Simulation summary

## bcc tantalum, (001) surface plane, t$_{film}$ = 14.8 Å
rVV10 results
remark: doubtful: it includes the strain energy of another functional's geometry
γ$_{surf}$: 2.75 J/m²
experimental value: Ta (Im-3m): mean surface energy = 2.5 J/m² (at the melting point)

## Ba$_{2}$TiRuO$_{6}$ (space group Fm$\bar{3}$m, No. 225), Ta incorporated on the Ti sublattice (Ta$_{Ti}$), 1-in-4 replacement
PBEsol results
near-Fermi-level density of states (DOS, window half-width ≈ 0.4 eV): 0.323 states/eV per atom
spin polarization near E$_{F}$: -51.12 %
total spin moment per cell: 6.997 μ_B
maximum local spin moment: 0.927 μ_B

## BST50 (space group Amm2, No. 38)
SevenNet-0+D3(BJ) (machine-learned potential) results
mean atomic volume: 12.6 Å^3/atom

## Sb2S3 (space group C2/m), sheet, 1 layer
HSE03 results
calculated minimum vertical band gap: 1.776 eV
experimental value: bulk Sb2S3 (Pnma): smallest direct gap = 1.72 eV (single crystal, optical absorption)

## sodium hexafluorobismuthate (space group Fm$\bar{3}$m, No. 225), (001) surface plane, t$_{film}$ = 13.0 Å
r²SCAN results
CBM depth below vacuum: 6.80 eV

## H$_{2}$ZnSiO$_{4}$ (space group Pm, No. 6), Al incorporated on the Si sublattice (Al$_{Si}$), 1-in-4 replacement
WC results
remark: doubtful: it includes the strain energy of another functional's geometry
energy of substitution: 0.40 eV

## molybdenum phosphide, (11$\bar{2}$0) surface slab, thickness ≈ 10 Å, Sb substituted for the outermost P
PBEsol results
E$_{vac}$ − E$_{F}$: 4.67 eV

## TaW (space group Cmmm), Fe substituting for W, 6.25% Fe
PBE results
near-Fermi-level density of states (DOS, window half-width ≈ 0.4 eV): 0.680 states/eV per atom

## B3 magnesium selenide, (110) surface plane, t$_{film}$ = 12.6 Å
PBEsol results
CBM depth below vacuum: 3.61 eV

## Rh5PtB6 (space group R32), neutral B interstitial, 24-atom cell, from the pure elements
RPBE results
remark: doubtful: it includes the strain energy of another functional's geometry
formation energy E$_{f}$: 3.52 eV

## Sn$_{6}$Ge$_{8}$Si$_{5}$C (space group Pm, No. 6)
SevenNet-0 (machine-learned potential) results
formation energy from the elements: 0.21 eV/atom

## TiBiSc2O6 (space group R3)
r²SCAN results
maximum local spin moment: 0.264 μ_B